Simulation summary

amorphous form of InGaZnO₄, Ga atom (bonded to 4 O; 2.93 Å from the defect) at interstitial H (charge +1; as a hydroxyl; nearest metals Ga at 2.4 Å, Zn at 2.5 Å, Zn at 2.7 Å, Zn at 2.8 Å and Ga at 2.9 Å) by LAK on r2SCAN geometries (remark: such values missed their lab check; a learned potential made the glass; includes a lasting rearrangement of the glass; the sign means little, as η is near 1) → NQCC C_Q for Ga-71 -11.3 MHz